Formula & Space group & System & Method & Remark & Result \\
\hline
(01-12) surface of InF$_{3}$ & - & reaction In* + 3 F* + PEt3(g) → In vacancy + InF3(PEt3)(g) at a top In atom (originally bonded to 6 F), surface area of 1.17 nm² per cell & r2SCAN+rVV10 & not checked against measurements & overall reaction energy per atom removed 3.13 eV \\
baddeleyite (ZrO$_{2}$) & - & tantalum incorporated on the zirconium sublattice adjacent to lanthanum incorporated on the zirconium sublattice (TaZr–LaZr), charge -1, spin 1/2, about C1 symmetry, nucleus: O with 1 Ta at 2.14 Å and 3 Zr at 2.17 to 2.26 Å, 2.14 Å from the atom with the most spin & PBEsol on HSE06 geometries & - & isotropic ¹⁷O hyperfine coupling a 1.38 MHz; axial ¹⁷O hyperfine coupling b (A∥ = a + 2b) -3.05 MHz; quadrupole coupling eQVzz/h of ¹⁷O -1.04 MHz; net spin on the atom (in its Voronoi cell) 0.033 electrons \\
Ru substituting for Al at the coincidence interface of NiAl(110) with Ru(0001) & - & A = 0.93 nm² per solute, coincidence lattice of 8:15 surface meshes, azimuthal rotation 30°, Ru strained by -0.2% and -2.2% & DFT-r2SCAN & this method missed its lab check; an idealized interface, with no sites tried inside the Ru; the conductor would break within itself first & Rice-Wang change in the work of separation per solute atom (negative if embrittling) (solute on the NiAl fracture surface) 0.18 eV; change in the work of separation per area (solute on the NiAl fracture surface) 0.03 J/m² \\
zinc-blende ZnSe & - & lithium incorporated on the zinc sublattice adjacent to aluminum incorporated on the zinc sublattice (LiZn–AlZn), charge 0, Cs symmetry, local vibrational mode: the 3rd highest of 6, shared by the defect's Al and Li & DFT-r2SCAN & - & harmonic wavenumber 376 cm-1; harmonic wavenumber (64-site cell, one k-point) 383 cm-1 \\
cubic Mg$_{3}$CdTe$_{4}$ & P-43m & rhodium incorporated on the magnesium sublattice (RhMg), ordered alloy & r2SCAN+rVV10 with HSE06 band edges & a charge may not be stable & highest stable charge 2 e \\
amorphous In-Ga-Zn oxide (In:Ga:Zn = 3:1:2) & - & O atom (bonded to 3 In and 1 Ga; 3.07 Å from the defect) at an O vacancy holding one H (charge +1; as H on metal; the missing O was bonded to 1 In and 2 Zn; nearest metals Zn at 1.9 Å, Zn at 2.0 Å, In at 2.1 Å, In at 3.3 Å and Ga at 3.4 Å) & DFT-r2SCAN & such values missed their lab check; a learned potential made the glass & quadrupole coupling C_Q of ¹⁷O 3.45 MHz; field-gradient asymmetry η 0.41 \\
cubic TaC & Fm-3m & random substitution of carbon by fluorine, c = 12.0/100 per lattice site, or 24% relative to C sites only & r2SCAN on PBEsol geometries & the lattice partly rebuilt itself on relaxing & density of states at the Fermi level 0.32 states/(eV atom) \\
indium gallium oxide (amorphous, 1 In per 5 Ga) & - & O atom (bonded to 3 Ga; 2.21 Å from the defect) at an O vacancy with two H 3.9 and 4.1 Å away (charge 0; as two H on metals; the missing O was bonded to 3 Ga; the metals nearest to the vacant site are Ga at 2.1 Å, Ga at 2.1 Å, Ga at 2.8 Å, Ga at 2.9 Å and Ga at 2.9 Å) & DFT-r2SCAN & such values missed their lab check; a learned potential made the glass; includes a lasting rearrangement of the glass & quadrupole coupling C_Q of ¹⁷O -3.78 MHz; field-gradient asymmetry η 0.76 \\